First-principles data

Pb$_{2}$SrTeSe$_{2}$ [Imm2] was studied in DFT (PBEsol), where its harmonic mean of the directional hole effective masses equals 0.161 m0, its Voigt–Reuss–Hill shear modulus equals 22.38 GPa, its polycrystalline Young's modulus (Hill) equals 57.96 GPa, its highest phonon frequency at q = 0 for the cell used in the calculation equals 141.2 1/cm, its alloy formation enthalpy from the Immm parent compounds SrPb$_{2}$Te$_{3}$ and SrPb$_{2}$Se$_{3}$ equals 13.96 meV per atom and its polycrystalline Poisson's ratio ν (Hill average) equals 0.295.
CdZn$_{3}$Mg$_{4}$S$_{8}$ [P1] was studied in DFT (PBEsol), where its harmonic mean of the directional hole effective masses equals 0.524 m0 and its alloy formation enthalpy from the Cm parent compounds MgCdS$_{2}$ and MgZnS$_{2}$ equals 2.101 meV per atom.
A sheet of GeBiTe3 [P-31m] (3 layers) was studied in DFT-LDA, where its harmonic mean of the directional hole effective masses equals 0.534 m0.
Within r2SCAN meta-GGA, Zn$_{2}$CaRb$_{2}$Se$_{4}$ [C2/m] (remark: doubtful) is found to have a harmonic mean of the directional hole effective masses of 0.845 m0.
Sn$_{2}$GeBr$_{6}$ [P$\bar{3}$1m] was studied in DFT-LDA, where its harmonic mean of the directional hole effective masses equals 0.579 m0.